DFT results

Q: What does DFT (LDA) give for the trigonal Cd2 Se1 Te1(11-20) surface (P3m1) (8.9 Å thick layer) (remark: doubtful: it includes the strain energy of another functional's geometry)?
A: The surface energy γ is 0.31 J/m^2.